Crystal  Symmetry  Case  Theory  Electron work function [eV]
orthorhombic NiLa₄Si₃(011) surface  Pmm2  outermost layer a half-occupied layer of La, subsurface 2 Si  r²SCAN  2.77
orthorhombic WTi(100) surface  Amm2  outermost layer Ti₃W, subsurface TiW₃  r²SCAN  4.49
spinel tricobalt tetrasulfide(311) surface  -  outermost layer Co, subsurface 3 S  r²SCAN  5.11
L12 Pb₃Na(110) surface  -  outermost layer a half-occupied layer of Pb, subsurface NaPb  r²SCAN  3.72
rhombohedral Al₃₀Mg₂₃(011̄2) surface  R3̄  outermost layer Mg, subsurface Al (out of MgAl) and Al  r²SCAN  3.91
monoclinic Ni₂DyB₂(101) surface  C2/c  outermost layer NiB, subsurface Dy  r²SCAN  3.89
orthorhombic PdScSi(001) surface  Pnma  outermost layer Pd, subsurface Si  r²SCAN  4.47
Y2Mn2Si2C  C2/m  (20-1) surface, ending in Y over Mn  r²SCAN  3.01